Simulation summary

[LAK] interstitial O in a stack of amorphous HfO2 between Ru(0001) electrodes, 1.5 Å from the electrode's outer plane at interface 2, 10.5×10¹³ per cm² (remark: one site in one model; far spins add noise; not checked against measurements): defect formation energy for electrons exchanged with the electrode Fermi level, with respect to O2 molecules = -3.16 eV
[LAK] interstitial H in a stack of amorphous SiO2 between Ru(0001) electrodes with 1.1 more O per nm², 1.1 Å from the electrode's outer plane at interface 1, 10.5×10¹³ per cm² (remark: one site in one model; not checked against measurements): defect formation energy for electrons exchanged with the electrode Fermi level, with respect to H2 molecules = -0.59 eV
[HSE] H interstitial in a Ti3AlC(001)/amorphous HfO2/Ti3AlC(001) stack, z = 9.2 Å from the electrode's outer plane, interface 1, within a-HfO2, 7.2×10¹³ cm⁻² (remark: one site in one model; includes a wider rearrangement of the stack; run without spin; only one void was searched; not checked against measurements): defect formation energy for electrons exchanged with the electrode Fermi level, with respect to H2 molecules = -0.20 eV
[r²SCAN] V_O in a TaC(001)/m-HfO2(001)/TaC(001) stack, site in the monoclinic-phase HfO2 film with 3 Hf bonds, 6.3 Å from the electrode's outermost plane at interface 1, 7.5×10¹³ cm⁻² (remark: one site in one model; not checked against measurements): defect formation energy for electrons exchanged with the electrode Fermi level, with respect to O2 molecules = 6.43 eV, E_scav(O), this site → interstitial in the electrode interior (negative = exothermic) = 7.65 eV, O scavenging energy with this site's O substituting at an already empty C site in the electrode (negative = energy gain) = 3.61 eV, segregation energy of this site's O to the nearer interface (negative = segregation favored) = 2.44 eV
[r²SCAN] V_O in an Mo(110)/m-HfO2(010)/Mo(110) stack, interface #1, 1.6 Å from the electrode's outermost atomic layer, first shell of 2 Hf and 2 Mo, 9.4×10¹³/cm² (remark: one site in one model; not checked against measurements): defect formation energy for electrons exchanged with the electrode Fermi level, with respect to O2 molecules = 4.78 eV, E_scav(O), this site → interstitial in the electrode interior (negative = exothermic) = 4.00 eV, segregation energy of this site's O to the nearer interface (negative = segregation favored) = 0.09 eV
[GGA-PBEsol] substitutional H_O in the a-HfO2-based stack between TaN(001) electrodes, O excess 4.8 nm⁻², interface #1, 1.9 Å from the electrode's outermost atomic layer, first shell of 2 Hf and 1 Ta, 8.0×10¹³/cm² (remark: one site in one model; the defect moves or rebonds away from this site; not checked against measurements): defect formation energy at the electrode Fermi level, referenced to H2 and O2 molecules = 3.67 eV
[r²SCAN] O vacancy in an Mo(110)-electrode stack of amorphous Al2O3 holding 6.2 more O per nm², in the a-Al2O3 dielectric, 7.5 Å from the terminating plane of the electrode at interface 2, first shell of 3 Al, density per area 8.9×10¹³ cm⁻² (remark: one site in one model; includes a wider rearrangement of the stack; a lone defect's would differ; not checked against measurements): defect formation energy for electrons exchanged with the electrode Fermi level, with respect to O2 molecules = 6.59 eV, E_scav(O), this site → interstitial in the electrode interior (negative = exothermic) = 5.46 eV, segregation energy of this site's O to the nearer interface (negative = segregation favored) = 2.48 eV
[HSE] N on O's site in a stack of monoclinic HfO2(010) between TiN(001) electrodes with 3.7 more O per nm², 10.0 Å from the electrode's outer plane at interface 1, in the monoclinic HfO2, at a site bonded to 3 Hf, 9.4×10¹³ per cm² (remark: one site in one model; not checked against measurements): defect formation energy at the electrode Fermi level, referenced to N2 and O2 molecules = 3.97 eV
[HSE] interstitial F in a stack of amorphous SiO2 sandwiched between Mo(110) electrodes, with an excess of 1.8 O per nm², interface 1, 1.7 Å from the electrode's surface plane, 8.9×10¹³ /cm² (remark: one site in one model; includes a wider rearrangement of the stack; not checked against measurements): defect formation energy for electrons exchanged with the electrode Fermi level, with respect to F2 molecules = -4.16 eV
[LAK] interstitial hydrogen in a monoclinic ZrO2(010) stack between TiN(001) electrodes, defect in the m-ZrO2 layer, 9.2 Å away from the electrode's terminating plane at interface 2, at a density of 9.2 × 10¹³ cm⁻² (remark: one site in one model; the defect moves or rebonds away from this site; includes a wider rearrangement of the stack; only one void was searched; not checked against measurements): defect formation energy for electrons exchanged with the electrode Fermi level, with respect to H2 molecules = -0.57 eV
[r²SCAN] interstitial H in a stack of amorphous Al2O3 sandwiched between W(110) electrodes, with an excess of 6.2 O per nm², interface 1, 1.2 Å from the electrode's surface plane, 8.8×10¹³ /cm² (remark: one site in one model; not checked against measurements): defect formation energy for electrons exchanged with the electrode Fermi level, with respect to H2 molecules = -0.58 eV
[LAK] La replacing Al in the TaN(001) / a-Al2O3 / TaN(001) stack with 4.8 O atoms per nm² in excess, in the a-Al2O3 dielectric, 8.6 Å from the terminating plane of the electrode at interface 2, first shell of 4 O, density per area 8.0×10¹³ cm⁻² (remark: one site in one model; the defect moves or rebonds away from this site; includes a wider rearrangement of the stack; not checked against measurements): formation energy at the electrode's Fermi level (against double hcp La and fcc Al) = 0.84 eV